DFT results

cubic Ni7Mn (Fm-3m), Fe atom occupying a Mn lattice site, 1 in 4
functional: DFT (PBEsol)
N(E) within ~0.4 eV of EF: 1.226 states/eV per atom
spin polarization near EF: -46.35 %
net magnetic moment of the simulation cell (spin only): 30.57 Bohr magnetons
largest local magnetic moment (spin contribution): 3.175 Bohr magnetons